Crystal; Space group; Theory; Remark; Result
tetragonal BaMn4O8; I4/m, No. 87; r2SCAN; -; "largest atom-resolved magnetic moment 2.93 μ_B; μ_0M 0.00 T; absolute spin polarisation at the Fermi level 0.00 %; lowest energy among non-FM spin configurations, referenced to FM -6 meV per magnetic atom"
mullite-type PrMn2O5; -; r2SCAN+U; 4f moments left out; "largest atom-resolved magnetic moment 3.28 μ_B; μ_0M 0.00 T; lowest energy among non-FM spin configurations, referenced to FM -3 meV per magnetic atom"
rhombohedral Ag2Cr3TaS8; R-3m, No. 166; r2SCAN; -; "largest atom-resolved magnetic moment 2.79 μ_B; μ_0M 0.00 T; lowest energy among non-FM spin configurations, referenced to FM -3 meV per magnetic atom"
orthorhombic La2NbO5; Pnma, No. 62; HSE06; -; "largest atom-resolved magnetic moment 0.39 μ_B; μ_0M 0.09 T; lowest energy among non-FM spin configurations, referenced to FM -1 meV per magnetic atom"
TiPd5Si; P4/mmm; r2SCAN+rVV10; the magnetic order is undecided; "largest atom-resolved magnetic moment 0.16 μ_B; μ_0M 0.02 T; absolute spin polarisation at the Fermi level 49 %; lowest energy among non-FM spin configurations, referenced to FM 0.0 meV per magnetic atom"
monoclinic Nd3CuGe3; C2/m, No. 12; r2SCAN; 4f moments left out; "largest atom-resolved magnetic moment 0.13 μ_B; μ_0M 0.00 T; absolute spin polarisation at the Fermi level 0.00 %; lowest energy among non-FM spin configurations, referenced to FM -11 meV per magnetic atom"
Mn3V2Si3O12 garnet; -; r2SCAN+U; the magnetic order is undecided; "largest atom-resolved magnetic moment 4.40 μ_B; μ_0M 1.07 T; lowest energy among non-FM spin configurations, referenced to FM 0.0 meV per magnetic atom"
orthorhombic CoNiAs; Amm2, No. 38; r2SCAN; -; "largest atom-resolved magnetic moment 1.39 μ_B; μ_0M 0.00 T; absolute spin polarisation at the Fermi level 0.00 %; lowest energy among non-FM spin configurations, referenced to FM -96 meV per magnetic atom"